Computed values

With DFT (r2SCAN), we obtain for Ca2Si [Fm-3m, cubic] an occupation n_3p per Si atom of 4.5 and a centroid of the occupied Si 3p PDOS (E_VBM = 0) of -0.54 eV.